DFT results

Calculations on orthorhombic VMnB4 [Pmmm] (+2.4% (100) biaxial strain, out-of-plane dimension fixed) with PBE yield a mean distance to the nearest neighbour of 1.933 Å, a shortest distance from Mn to its first shell of neighbours of 2.317 Å and a longest distance from Mn to its first shell of neighbours of 2.334 Å.